[HSE06 hybrid DFT] orthorhombic CsVSe3 in C222_1, #20, (110) surface, 19.4 Å film (remark: doubtful: it includes the strain energy of another functional's geometry): surface energy = 0.10 J/m2
[DFT (PBEsol)] tetragonal Fr2AgAuCl6 in I4/mmm, #139 (remark: without LO-TO splitting): top optical phonon = 320 cm-1